* interstitial H in amorphous InGaZnO4 of low density (5.24 g/cm³), 168-atom sample no. 5: r2SCAN + transition-state theory (remark: a learned potential made the glass; the activation energy is too high, to judge by measurements) activation energy of the defect's diffusivity (charge +1, 100 to 400 °C) 0.96 eV, log10 of the diffusivity's Arrhenius prefactor in cm²/s (charge +1, 100 to 400 °C) -2.2